Simulation summary

When a zinc substitutional on silicon (Zn_Si) in zinc-blende silicon carbide (charge state 0, 2 unpaired spins, defect concentration 1e20 cm⁻³) is calculated with r²SCAN + T-matrix and Boltzmann transport (remark: this method missed its lab check; leaves out scattering by the defect's spin or reorientation; may not be converged in the phonon mesh; rough, as its spin state depends on the k-points), the reduction of the lattice thermal conductivity at 300 K is 62 % and the added thermal resistivity at 300 K is 3.2 m K/kW.
We ran harmonic transition-state theory on r²SCAN+rVV10//rev-vdW-DF2 on the reaction HCO* → CO* + H* on Si-terminated MnP-type RhSi(011) (axes b < a < c) (remark: the same calculation in rev-vdW-DF2 missed its lab check on barriers) and found that its log10 of the forward rate constant in s⁻¹ (200 °C) is 5.5, its log10 of the forward rate constant in s⁻¹ (300 °C) is 7.0, its log10 of the forward rate constant in s⁻¹ (400 °C) is 8.0 and its log10 of the backward rate constant in s⁻¹ (300 °C, per site at unit coverages) is 3.7.
When Zr dopant on the Hf site at the 180° (100) domain wall in orthorhombic Pca2_1 Hf₀.₅Zr₀.₅O₂ (wall preserving the tetragonal pattern and polar-layer registry, alternating cation layers stacked along c, defect of charge 0 at (0, 0, 0) in the nonpolar parent cell, one per 51 Å² of wall) is calculated with r²SCAN on r²SCAN+rVV10 geometries (remark: not checked against measurements; the fixed cell favours places midway through a step), the binding energy to the wall (positive if they attract) is 0.007 eV.
When a restructured, hydroxylated h-La₂O₃(0001) surface bearing OH, after OH-to-Br exchange at 7.5 sites per nm² (simulation cell with a 1.20 nm² cross-section parallel to the surface) is calculated with r²SCAN+rVV10 (remark: a rebuilt layer, which a real surface needn't reach), the highest occupied level of the slab's upper half (relative to vacuum) is -6.61 eV and the lowest unoccupied level of the slab's upper half (relative to vacuum) is -2.33 eV.
We ran PBEsol ΔSCF on r²SCAN+rVV10 geometries on an O atom (in C7H6O; bonded to C, and to Si of the surface; accepting an H bond from O) of reacted benzaldehyde (inserted into a surface Si-O bond) on amorphous SiO2 with 4.1 OH per nm² (coverage 0.69 per nm²) (remark: not checked against measurements; one small patch, and a learned potential made the glass; the surface is metastable, as it has a lower form; other products may be lower) and found that its core-level O 1s binding-energy shift (relative to O bonded to C in gaseous benzaldehyde) is 0.95 eV.
We ran DFT-r2SCAN on the [1-210] symmetric tilt grain boundary with boundary plane (20-25) in hcp Zr (remark: this method missed its lab check; may depend on the cell's size) and found that its grain boundary energy is 0.54 J/m² and its excess volume per area is -0.02 Å.
When an F atom (bonded to Si of the surface; 1.4 Å below the adsorbate-free surface's top heavy atom) of reacted XeF2 (split into Xe (with no bond to the surface) and 2 × F (on Si)) on Si(100)-(2×1), with one Cl on each dimer atom (coverage 0.85 per nm²) is calculated with r²SCAN ΔSCF on r²SCAN+rVV10 geometries (remark: not checked against measurements; other products may be lower), the core-level F 1s binding-energy shift (relative to F bonded to Xe in gaseous XeF2) is 0.26 eV, the initial-state part of the F 1s shift (relative to F bonded to Xe in gaseous XeF2) is 1.67 eV and the final-state (screening) part of the F 1s shift (relative to F bonded to Xe in gaseous XeF2) is -1.41 eV.
When a surface O atom (bonded to 4 Zr; 2.6 Å below the surface's top heavy atom; one of 6 alike) of OH-terminated m-ZrO₂(-111) (4.5 bridging OH nm⁻²) is calculated with PBEsol ΔSCF on r²SCAN+rVV10 geometries (remark: its lab check passed, but had no case like this), the core-level O 1s binding energy (from the vacuum level, calibrated to one measured line) is 534.77 eV and the core-level O 1s binding-energy shift (relative to the substrate's own line) is -0.06 eV.
When h-BN-like AlN with 33.3% Gd substitution on the cation sublattice, layers constrained to be planar (-1% biaxial strain relative to the wurtzite phase's (0001) plane, one Al₃₂Gd₁₆N₄₈ SQS cell) is calculated with r²SCAN+rVV10, the effective coordination number of Al is 3.4, the mean bond length of Al is 1.841 Å, the effective coordination number of Gd is 4.0, the mean bond length of Gd is 2.221 Å, the effective coordination number of N is 2.7 and the mean bond length of N is 1.869 Å.
We ran ωB97X-D3(BJ) on gaseous CoH(CO)3 (name: tricarbonylhydridocobalt) and found that its Co-H distance is 1.504 Å, its Co-C distance (center to ligand) is 1.790 Å, its smallest C-Co-C angle is 101 degrees, its largest C-Co-C angle is 158 degrees, its smallest C-Co-H angle is 79 degrees and its largest C-Co-H angle is 180 degrees.
When thermal ALD of CuAl2 on Al-terminated θ-CuAl2(001) from Cu(acac)2, then Al(CH3)2Cl, then H2 (doses: 10 Pa for 2 s then 100 Pa for 10 s then 100 Pa for 10 s, with 5 s purges, acac: acetylacetonate) is calculated with a mean-field microkinetic model on r²SCAN+rVV10//rev-vdW-DF2 (worse than guessing on published processes) (remark: this model missed its lab check; the precursor already loosens a ligand as it lands; the model has no sink for the precursor's carbon, so any that stays limits growth; saturation is unsure, as dense layers rebuild the surface; the cycles deposit an excess of the co-reactant's metal, off the film's composition, with solid Al2O3 favoured; the co-reactant alone keeps depositing its own metal), the net Al growth per cycle (400 °C) is 120 atoms/nm² and the net Cu growth per cycle (400 °C) is 0.19 atoms/nm².
When an O atom (bonded to 1 Ga and 2 Zn; to 2 Ga and 2 Zn without the defect; 3.12 Å from the defect) at an O vacancy (charge 0; the missing O was bonded to 1 In, 1 Ga and 2 Zn; nearest metals Ga at 1.8 Å, In at 2.3 Å, Zn at 2.5 Å, Zn at 2.5 Å and Zn at 3.2 Å) in InGaZnO₄ in the amorphous state is calculated with LAK on r²SCAN geometries (remark: such values missed their lab check; a learned potential made the glass), the quadrupole coupling C_Q of ¹⁷O is -3.80 MHz.
When COH* → OH* + C* on W(110) is calculated with RPBE//rev-vdW-DF2, the activation barrier from the adsorbed reactant is 0.83 eV.
We ran r²SCAN+rVV10 on zinc-blende AlN co-doped with 4.17% Ca on the cation sublattice and 4.17% O on the anion sublattice (stress-free, Al₄₆Ca₂N₄₆O₂ SQS supercell, one configuration) and found that its volume per cation site is 21.23 Å³.
When (NH)_Te in free-standing monolayer 2H-MoTe₂ is calculated with DFT-HSE06 (remark: may be a broken-symmetry spin state; such sites, shapes and spins missed their lab check), the net spin moment (charge -1) is 1 μB.
We ran HSE06-D3//r²SCAN+rVV10 on SiMe4 adsorbed on amorphous Si3N4 with 4.3 NH2 and 4.3 NH per nm² (molecular adsorbate, areal density 0.86 nm⁻²) (remark: not checked against measurements; one small patch, and a learned potential made the glass; the surface is metastable, as it has a lower form) and found that its adsorption energy (negative if bound) is -0.57 eV.
We ran r²SCAN+rVV10//rev-vdW-DF2 on CHC(O)CHC(C)O* dissociation to CC(O)CHC(C)O* + H* at the (111) surface of molybdenum (remark: not checked against measurements) and found that its reaction energy (each species adsorbed separately) is 0.07 eV.
When H₃O⁺-mediated Hf–O bond hydrolysis in Hf(OH)₃–OHf(OH)₃ (HfO₂ cluster model) in aqueous solution (no further explicit waters, etchant at 1 mol/L, hydrolysis) is calculated with r²SCAN-D4/SMD//B3LYP-D4 (remark: this method missed its lab check; includes the metal's uptake of water; the metal may hold too few waters; with so few waters the separated reactants lie too high, so the etchant seems too reactive; forms with a further bridge, which can be much lower, were left out), the Gibbs energy of the reactant complex relative to the separated reactants (25 °C) is -91.9 kJ/mol, the Gibbs energy of the transition state relative to the separated reactants (Hf-O breaks, 25 °C) is -29.0 kJ/mol and the Gibbs energy of the product complex relative to the separated reactants (25 °C) is -34.2 kJ/mol.
We ran optB88-vdW//r²SCAN+rVV10 on the reaction O-H* + MoOCl4 → O-MoOCl3* + HCl at a full inhibitor layer of acetylacetone (enol) (bound by Hacac + OH* → C5H7O2* + H2O; 3.6 per nm²), less one molecule per cell, on amorphous Al2O3 with 7.2 OH per nm² (1.11 nm² cell) (remark: not checked against measurements; from a constrained structure, not a true saddle; one patch of a glass that a learned potential made; the slab has a lower form) and found that its transition-state energy (relative to the separated reactants) is -0.63 eV, its activation barrier (from the adsorbed state) is 0.30 eV and its shift of the transition-state energy by the inhibitor (inhibited less uninhibited surface, each at its best site) is 0.57 eV.
We ran ωB97M-V//ωB97X-D3(BJ) on gas-phase GaF(NH₂) fragmentation yielding GaF and NH₂ (remark: not checked against measurements) and found that its bond dissociation energy at 0 K is 1.12 eV.
We ran ωB97M-V//ωB97X-D3(BJ) on gaseous NbO(NH2) (name: amidooxoniobium) (remark: not checked against measurements) and found that its vertical ionization energy is 7.06 eV and its adiabatic ionization energy is 6.83 eV.
When gaseous GeH2(NMe2)2 (name: bis(dimethylamino)germane) is calculated with ωB97M-V without VV10//ωB97X-D3(BJ) (remark: not checked against measurements), the mean static electronic polarizability is 15.2 Å³.
When the solution-phase reaction NH₂OH + Si₂H₆ → SiH₃(ONH₂) + SiH₄ (solvent: water) (solutes in molecular (undissociated) form, 1 M in pure water, implicit solvation only) is calculated with DLPNO-CCSD(T)/CBS//B3LYP-D4 plus ωB97M-V/SMD solvation (remark: checked against only a few measurements), the Gibbs energy of reaction at 25 °C is -70.4 kJ/mol.
When a Si DB backed by three N atoms near the interface of Si₃N₄ with the polar faces of GaN (5.1 Å into the amorphous Si3N4 from interface 2, the N face, (000-1), of GaN against Si3N4, total charge 0, reaction: Si• + H2 → Si-H + H) is calculated with LC-ωPBE + transition-state theory with a kT/h prefactor (remark: one path at one site in one model; not checked against measurements), the log10 of the zero-point-corrected forward rate per second (at 125 °C) is 9.1, the log10 of the zero-point-corrected forward rate per second (at 400 °C) is 10.9, the log10 of the zero-point-corrected reverse rate per second (at 125 °C) is 10.5 and the log10 of the zero-point-corrected reverse rate per second (at 400 °C) is 11.7.